Computed values

Task: estimate the GGA-PBEsol result for the O adatom on the (111) surface of Pt in No. 225 (stepped (332) slab, no reconstruction, step type: B (close-packed, triangular microfacet), terrace width: 12.8 Å, coverage: 1 O per 8.3 Å of step, site: fcc hollow at step, Pt coordination: 2 edge + 1 terrace) (remark: converged only to about 0.04 eV).
Answer: change in the work function from the clean surface's 0.10 eV